formula; space group; case; functional; minimum distance between the two phosphorus atoms [Å]
Hg9Zn9P2S16; Cm, #8; long dopant–dopant distance; r²SCAN; 7.046
W4PS5Se2; Cm, #8; long dopant–dopant distance; PBE+D3(BJ); 6.160
Ge15P; R-3m; close pair; GGA-PBEsol; 2.838
Ge9Si25P2; Cm, #8; short dopant–dopant distance; r²SCAN; 2.958